Calculated properties

When AuLiMgSn (F4̄3m) is calculated with GGA-PBE, the formation energy per atom is -0.41 eV per atom.